Calculated properties

PBEsol ΔSCF on r2SCAN+rVV10 geometries run on hydroxylated β-Ga₂O₃(010) at a terminal OH coverage of 5.8 nm⁻² and a bridging OH coverage of 5.8 nm⁻², O atom (in CHO2; bonded to C, and to Ga of the surface; accepting an H bond from O) of reacted HCOOH (split into CHO2 (on Ga) and H (on O)), coverage 0.73 per nm² (remark: not checked against measurements; other products may be lower) finished: EB(O 1s) − EB(O 1s, O bonded to C in HCOOH gas) = -1.75 eV
r2SCAN+rVV10 run on hydroxylated alpha-Al₂O₃ (0001) carrying 15.3 × 10¹⁴ bridging OH/cm², band of the bend of OH bonded to two Al (the 3rd highest in wavenumber of 3 such; 4 modes per cell) at the reacting site after the step O-H* + (O)2HfCl2* → (O)3HfCl* + HCl (earlier: HfCl4 binds at O-H and loses Cl as HCl, then the grafted group loses Cl as HCl to another O-H), 1.4 nm² cell (remark: not checked against measurements; the product may have lower forms; less sure, as it couples to atoms that were held) finished: absolute IR intensity A per cell (E-field perpendicular to the surface) = 44 km/mol
TASK on r2SCAN+rVV10 geometries run on shorted MIM capacitor with a monoclinic (P21/c) HfO₂(001) dielectric and Pt(110) electrodes, 8 cation planes thick, clamped to the polar phase's lattice, twofold axis a along the polar phase's long axis, fcc Pt strained to fit the film, abrupt single-domain model (remark: not checked against measurements; the electrode is strained by up to 6.2%; an electrode reconstructed) finished: magnitude of E⊥ in the film = 0.0 MV/cm
r2SCAN run on diamond-cubic Ge in Fd-3m, N on Ge's site next to interstitial O, net spin 1 μB at charge 0 and 0 μB at charge -1 (remark: such energies were too low in their lab check) finished: vertical photoionization energy for hole emission from charge state 0 = 0.42 eV
transition-state theory with Eckart tunneling on PW6B95-D3(BJ)//ωB97X-D3(BJ) run on the gas-phase ligand exchange SnH2(CH3)2 + SiH4 → SnH3(CH3) + SiH3CH3 (remark: not checked against measurements) finished: log₁₀ of the second-order rate constant (cm³ molecule⁻¹ s⁻¹) in the infinite-pressure limit at 100 °C = -49.2, log₁₀ of the second-order rate constant (cm³ molecule⁻¹ s⁻¹) in the infinite-pressure limit at 200 °C = -41.6, log₁₀ of the second-order rate constant (cm³ molecule⁻¹ s⁻¹) in the infinite-pressure limit at 300 °C = -36.6, log₁₀ of the second-order rate constant (cm³ molecule⁻¹ s⁻¹) in the infinite-pressure limit at 400 °C = -33.0
r2SCAN ΔSCF on r2SCAN+rVV10 geometries run on bare Pt(111), C atom (bonded to 3 H and C) of intact adsorbed acetic acid, coverage 0.94 per nm² (remark: not checked against measurements; the hole is probably overscreened in this small cell; a charge-transfer final state, so the main line may lie higher) finished: vacuum-referenced C 1s binding-energy shift (work function of the adsorbate-free surface added) vs. gas-phase AcOH (C bonded to 3 H and C) = -0.28 eV, screening contribution to the C 1s binding energy shift with respect to C bound to 3 H and C in gaseous AcOH (adsorbate-free surface work function added) = -1.65 eV
rev-vdW-DF2//r2SCAN+rVV10 run on GaN(10-10), with one NH2 on each top Ga and one H on each top N, after replacing 6.1 NH2 per nm² by Cl, reaction NH2(surface) + 1/2 Cl2(g) → Cl(surface) + 1/2 N2(g) + H2(g), 0.99 nm² cell (remark: not checked against measurements) finished: mean reaction energy between zero coverage and this coverage = -0.87 eV
ωB97M-V/C-PCM//B3LYP-D4 run on SiF₃-CH₂SiH₃ Si-C bond oxidation by the anion HO₂⁻ in aqueous solution, cluster model of SiC or SiCO, 3 further explicit waters, etchant at 1 mol/L, multistep oxidation (remark: this method missed its lab check; no saddle was found, so a constrained structure stands in for it; in ωB97M-V/SMD it lies below a neighboring minimum, so is no barrier from that side) finished: Gibbs free energy of the first transition state (Si-O bond formation) relative to the separated reactants at 25 °C = 24.0 kJ mol⁻¹
LC-ωPBE run on a Si dangling bond (backed by three O) near the interface of SiO2 on Si(001), 3.1 Å into the amorphous SiO2 from interface 1, total charge 0, reaction: Si• + NH3 → Si-NH2 + H (remark: one path at one site in one model; the bonds that change differ from those named; the products have a lower arrangement; not checked against measurements) finished: final-state energy relative to the isolated neutral dangling bond and gas-phase NH₃ = -0.25 eV
LDA run on ZrO₂, antipolar o-phase (Pbca), Ca on 3.12% of cation sites, 1.56% of O sites vacant for charge compensation and another 3.12% of O sites vacant without compensation, stress-free, one quasi-random Zr31CaO61 cell (remark: not checked against measurements) finished: shortest lattice parameter of the pseudocubic cell = 4.988 Å, bpc (apc ≤ bpc ≤ cpc) = 5.029 Å, longest edge of the pseudocubic cell = 5.210 Å
r2SCAN run on Al8SbAs7 in F-43m, H on Sb's site, an ordered alloy finished: QTAIM charge of the H atom with the defect in the +2 charge state = -0.80 e, QTAIM charge of the H atom with the defect in the 0 charge state = -0.85 e
HSE06 on r2SCAN geometries run on non-crystalline In-Zn oxide of metal composition In:Zn = 2:1, Zn atom (bonded to 4 O; to 5 O without the defect; 3.70 Å from the defect) at an O vacancy holding two H (charge +2; as one H on metal and a hydroxyl; the missing O was bonded to 4 In; nearest metals In at 2.1 Å, In at 2.3 Å, In at 2.3 Å, In at 2.7 Å and Zn at 3.7 Å) (remark: such values missed their lab check; a learned potential made the glass) finished: nuclear quadrupole coupling constant C_Q of ⁶⁷Zn = 33.6 MHz
RPBE//r2SCAN+rVV10 run on initially bare anatase TiO2(001), after replacing 10.9 O per nm² by 2 F each, reaction O(surface) + F2(g) → 2 F(surface) + 1/2 O2(g), 1.28 nm² cell (remark: not checked against measurements; a rebuilt layer, which a real surface needn't reach; the starting surface has a lower form) finished: mean reaction energy between zero coverage and this coverage = -4.16 eV
rev-vdW-DF2 run on bare (100)-oriented TiC surface, ordered monolayer of the amine C8H19N (R-NH2 → RNH2*, R = octyl), 5.36 molecules per nm², 1 per cell finished: count of tail torsion angles in the gauche state = 0 per cell, mean number of surface anchoring bonds = 1 per molecule, adsorbate–surface N–Ti bond length = 2.36 Å
CCSD(T)//ωB97X-D3(BJ) run on the gas-phase dissociative electron attachment e⁻ + Mo(SiH3)F5 → MoF5 + SiH3⁻ (remark: not checked against measurements; some of this molecule's thresholds have a large triples correction) finished: thermochemical threshold at 0 K = -0.37 eV
HSE06 on r2SCAN geometries run on Tl-doped 4H-SiC (P6₃mc, 3.0×10²¹ cm⁻³, 6.25% of Si sites substituted), periodic array of neutral dopants, site beside 4 C (hexagonal), at the undoped r2SCAN lattice, site symmetry 3m, no spin-orbit coupling (remark: not checked against measurements; another form is close in energy, and other methods may prefer it; the conduction band edge is ill-defined) finished: shift due to doping of the lowest-lying minority-spin state of the split conduction band minimum (CBM) = -0.092 eV, spectral weight, lowest split CBM level (minority spin) = 21 %, energy of the second-lowest minority-spin CBM-derived level relative to the undoped CBM = 0.142 eV, minority-spin spectral weight of the second-lowest level of the split conduction band edge = 23 %, change on doping of the energy of the third-lowest level split off the conduction band edge, minority-spin channel = 0.587 eV, spectral weight of the third-lowest CBM-derived level (minority spin) = 33 %
r2SCAN run on non-crystalline In-Zn oxide of metal composition In:Zn = 1:3, Zn atom (bonded to 4 O; 3.65 Å from the defect) at interstitial H (charge -1; as H on metal; nearest metals In at 1.8 Å, Zn at 2.5 Å, Zn at 2.6 Å, Zn at 2.7 Å and Zn at 3.2 Å) (remark: not checked against measurements; a learned potential made the glass; usually not the lowest form at this charge; without the cell's charged background, about 0.2 eV higher per unit of positive charge; with the core hole its sign may differ) finished: Zn 1s binding energy shift in the initial-state approximation, relative to the Zn mean in the pristine film = -0.13 eV, defect-induced initial-state shift in the Zn 1s binding energy of the same atom = 0.02 eV
r2SCAN ΔSCF on r2SCAN+rVV10 geometries run on TiN(111) with a mixed O/OH termination (O:OH = 2:1) filling all sites of the next N layer, C atom (in C12H35HfN4; bonded to 3 H and N; one of 4 alike) of reacted Hf(NEtMe)4 (turned into C12H35HfN4 (with H3 from the slab, on O)), coverage 0.62 per nm² (remark: not checked against measurements; an idealized termination; other products may be lower; the hole is probably overscreened in this small cell) finished: core-level C 1s binding-energy shift (relative to C bonded to 3 H and N in gaseous Hf(NEtMe)4, a mean over 4 such atoms, after adding the adsorbate-free surface's work function) = -0.26 eV, final-state (screening) part of the C 1s shift (relative to C bonded to 3 H and N in gaseous Hf(NEtMe)4, a mean over 4 such atoms, after adding the adsorbate-free surface's work function) = -1.51 eV
PBEsol run on Re_3 supported on β-Si₃N₄ (10-10) with 4.5 NH₂ per nm² and 4.5 NH per nm², lowest form found, unreacted with the surface (remark: the same calculation in r2SCAN+rVV10 missed its lab check; may include a change of the surface itself; rests on an intact structure that is metastable against reacting with the surface) finished: −E_form per atom of the adsorbed cluster, relative to isolated adatoms (positive = stable) = 3.61 eV, binding energy of one atom to the rest of the adsorbed cluster, relative to an isolated adatom (positive if bound) = 5.09 eV, formation energy per atom with respect to bulk metal = 4.50 eV, mean adsorption energy per atom relative to free atoms (positive = exothermic) = 4.29 eV
harmonic transition-state theory on rev-vdW-DF2 run on Ir(acac)3(ads) → Ir(CH₃C(O)CC(CH₃)O)(acac)2(ads) + H(ads) on CO-precovered Ir(111) (3.7 CO/nm²), 1.61 nm² cell, acac: acetylacetonate (remark: this method missed its lab check on clean surfaces' barriers; may be too fast, as any rise to the separated fragments isn't counted) finished: log10(kf/s⁻¹) at 200 °C = 9.0, log10(kf/s⁻¹) at 300 °C = 9.8, log10(kf/s⁻¹) at 400 °C = 10.3
harmonic transition-state theory on r2SCAN+rVV10//rev-vdW-DF2 run on the reaction CH2C(CH2)NC(CH2)N* → CH2C(CH2)N* + CH2CN* on Ni/Si-terminated NiSi(010) (axes b < a < c) (remark: the same calculation in rev-vdW-DF2 missed its lab check on barriers; the surface itself rearranges; the barrier may be too low, as DFT didn't follow the whole path) finished: log10(kf/s⁻¹) at 200 °C = 8.5, log10(kf/s⁻¹) at 300 °C = 9.5, log10(kf/s⁻¹) at 400 °C = 10.2
HSE06 run on vacancy on an O site with H incorporated, near the interface of Al₂O₃ on In₀.₅Ga₀.₅As(001) with As termination, 1.0 Å into the amorphous Al2O3 from interface 1, the upper As-terminated (001) face of In0.5Ga0.5As against Al2O3 (remark: one site in one model; one charge is only metastable; the glass itself may hold the carrier; this method missed its lab check) finished: Fermi level position above the In₀.₅Ga₀.₅As VBM where the stable charge state changes between +1 and 0 = 0.91 eV
LAK ΔSCF on r2SCAN geometries run on non-crystalline Ga-Zn oxide of metal composition Ga:Zn = 1:2, O atom (of a hydroxyl; neighbours Ga at 1.94 Å (which has 4 O), Zn at 2.04 Å (4 O), Zn at 2.10 Å (4 O); H at 0.983 Å; 0.98 Å from the defect) at interstitial H (charge -1; as a hydroxyl; nearest metals Ga at 2.3 Å, Zn at 2.4 Å, Zn at 2.6 Å, Zn at 2.7 Å and Zn at 3.0 Å) (remark: a learned potential made the glass; metals trap two of the electrons, and in HSE06 such forms are almost never as stable as charge +1; includes a lasting rearrangement of the glass; without the cell's charged background, about 0.2 eV higher per unit of positive charge) finished: XPS chemical shift ΔEb of the O 1s level relative to its mean in the defect-free film = 2.47 eV
r2SCAN+rVV10 run on fluorine-terminated bixbyite-type In₂O₃(111) with a F surface density of 3.4 nm⁻², ligand transfer F* + AlCl(CH3)2 → CH3* + AlFCl(CH3), which hands CH3 to a top In atom (originally bonded to 3 O and 3 F; already with 2 CH3 in place of as many F; already 2.7 Å from its original site), 1.78 nm² cell (remark: other bonds change too) finished: zero-point energy correction to the reaction energy, from separated reactants to separated products = 0.02 eV
r2SCAN with half a core hole run on a-In–Ga–Zn–O with cation ratio In:Ga:Zn = 2:1:1, O atom (neighbours In at 2.08 Å (which has 5 O), In at 2.10 Å (4 O), In at 2.27 Å (4 O), In at 2.30 Å (5 O); 2.69 Å from the defect) at an O vacancy (charge 0; the missing O was bonded to 3 In and 1 Zn; nearest metals Zn at 1.5 Å, In at 2.1 Å, In at 2.1 Å, In at 2.6 Å and In at 3.5 Å), 1 eV broadening, energy scale calibrated to ZnO's measured peak (remark: not checked against measurements; a learned potential made the glass; it may ionize in a larger cell) finished: O K-edge XANES peak height (absolute cross section, peak 1 of 3) = 0.99 Mb, oxygen K-edge photoabsorption cross section at peak 2 of 3 = 0.90 Mb, σ_peak (O K-edge XAS, peak 3 of 3) = 0.45 Mb
r2SCAN run on rock-salt MgO, osmium substitutional on magnesium (Os_Mg), net spin 2 μB at charge +2 and 1 μB at charge +1 (remark: from an extrapolated curve; such barriers missed their lab check, and real ones can be far lower) finished: classical barrier for electron capture at charge state +2 (configuration-coordinate diagram) = 1.81 eV
PBEsol run on bare Ru(0001), band of the symmetric C-H stretch of CH2 bonded to C and three Ru (one mode per cell) at the reacting site before the step ZnEt* → Zn* + Et* (earlier: ZnEt2 dissociates at its bond to Et), 1.0 nm² cell (remark: such values missed their lab check in r2SCAN+rVV10) finished: harmonic wavenumber = 2149 cm^-1
HSE06 on r2SCAN geometries run on a-In–Ga–Zn–O with cation ratio In:Ga:Zn = 1:4:1, O atom (bonded to 1 In, 1 Ga and 1 Zn; 3.38 Å from the defect) at interstitial H (charge -1; as a hydroxyl; nearest metals Ga at 2.5 Å, In at 2.7 Å, In at 2.8 Å, In at 3.2 Å and Ga at 3.2 Å) (remark: such values missed their lab check; a learned potential made the glass; metals trap two of the electrons, and in HSE06 such forms are almost never as stable as charge +1) finished: NQCC C_Q for ¹⁷O = 4.96 MHz
HSE06 on r2SCAN geometries run on a-In–Ga–Zn–O with cation ratio In:Ga:Zn = 2:3:1, In atom (neighbours O at 2.02, 2.09, 2.10, 2.11 and 2.48 Å; nearest metal Ga at 3.13 Å; 5.6 Å from the defect) at an O vacancy holding one H (charge 0; as H on metal; the missing O was bonded to 1 In, 2 Ga and 1 Zn; nearest metals Ga at 1.9 Å, Zn at 2.1 Å, Ga at 2.5 Å, In at 2.7 Å and Ga at 3.3 Å) (remark: a learned potential made the glass; it may ionize in a larger cell; this form is never the stable one in HSE06) finished: Ns↑ − Ns↓ in the atom's PAW sphere = 0.006 electrons, on-site p spin magnetisation within the PAW radius = 0.003 electrons, d-orbital spin population in the atom's PAW sphere = 0.001 electrons
HSE06 ΔSCF run on In-terminated InP(001) capped with Al₂O₃, P atom (bonded to 4 In at 2.60 to 2.69 Å; 2.6 Å from the defect's centre; 1.6 Å into the InP from the interface) at an In dangling bond (backed by two P and one O) (charge +1; 0.6 Å into the InP from the interface) in a stack (remark: atoms' shifts narrowly missed their lab check; one small model of the interface; the defect has rebonded away from its first site) finished: P 2p XPS peak shift towards higher binding energy from the mean peak position inside defect-free InP = 0.62 eV
r2SCAN on r2SCAN+rVV10 geometries run on surface-fluorinated (-111)-oriented monoclinic HfO₂ (fluorine areal density 18.3 nm⁻²), C atom (bonded to 3 H and N; C-N 1.49 Å) of intact adsorbed Ta(NMe2)5, coverage 0.76 per nm² (remark: the surface is metastable, as it has a lower form; a bond of the surface opens) finished: Bader charge on C in the ground state = 0.32 e, Bader charge of C with the core hole (hole charge included) = -0.79 e, increase in the adsorbate's Bader electron population with the core hole (an overestimate of the charge transfer) = 0.09
ωB97M-V//r2SCAN+rVV10 run on LaF₃(0001) surface, ligand transfer F* + GaCl3 → Cl* + GaFCl2, which hands Cl to a top La atom (originally bonded to 9 F), 1.33 nm² cell (remark: r2SCAN+rVV10 missed its lab check on barriers; a higher saddle may lie on the way; a lower path may exist) finished: ΔE‡ relative to the adsorbed state = 1.08 eV, ΔETS (relative to the separated reactants) = -0.67 eV, backward barrier from the adsorbed product state = 0.32 eV